Computed values

## strontium oxide SrO$_2$ (space group C2/c), at 7.5 GPa
DFT-HSE06 results
calculated E$_{gap}$: 4.56 eV

## calcium gallium bismuth oxide CaGa$_2$Bi$_2$O$_7$ (space group R32)
DFT-PBEsol results
directionally averaged hole effective mass (harmonic mean): 2.826 m₀